At the GLLB-SC level, tetragonal HfO2 shows a computed band gap of 7.69 eV. Measurements on HfO2 (monoclinic, P21/c) find a band gap of 5.7 eV.
At the r²SCAN+D3(BJ) level, a sheet of ZrHf2S4Te2 [C2/m] (2-layer-thick film) shows an electron effective mass of 0.46 electron masses.
At the LDA level, a gold-on-palladium substitution (Au_Pd) in full-Heusler Pd2LiGe (substituted fraction x = 1/16) (remark: doubtful: it includes the strain energy of another functional's geometry) shows a substitution energy of 0.73 eV.
At the PET-MAD-S 1.6 (machine-learned potential) level, Cd3Mg3S3TeSe2 [P31m] shows a volume of 26.8 Å³ per atom.
According to SCAN, a neutral vacancy on the nitrogen sublattice (V_N) in TiN [P6_3/mmc] (simulation box of 36 atoms) has a density of states within about 0.4 eV of the Fermi level of 0.360 states/eV per atom.
According to PBE, the (001) surface of K3Cl2Br [Immm] (film 20.7 angstroms in thickness) has a mean distance to the nearest neighbour of 3.172 Å, a distance between the film's outermost nuclei of 18.25 Å and a shortest distance between two atoms of 3.133 Å.
According to MACE-MPA-0 (machine-learned potential), the (100) surface of ordered Hf0.5Zr0.5Se2 [I-4m2] (film 7.9 angstroms in thickness) has a surface energy of 0.22 J/m².
At the r²SCAN level, the neutral lithium interstitial (Li_i) in NbYO4 [P2_1] (vs. pure elements, 24 atoms/cell) shows a formation energy of -0.24 eV.
According to r²SCAN, Ir3TeSe5 [Cm] has a formation energy of -0.39 eV per atom.
At the PBE level, 4H hexagonal Ag shows a density of states within about 0.2 eV of the Fermi level of 0.272 states/eV per atom and a mean Fermi velocity of 13.58 10⁵ m/s.
According to LAK, a neutral Hf vacancy in Ti2HfCN2 [P-3m1] (24-atom cell, from the pure elements) (remark: doubtful: it includes the strain energy of another functional's geometry) has a formation energy of 2.34 eV.
According to PBE, a (001) film of TiSi (about 10 Å thick) has a lattice constant a of 3.647 Å, a lattice constant b of 6.533 Å, a mean distance to the nearest neighbour of 2.468 Å and a height between the outermost atoms of 9.196 Å.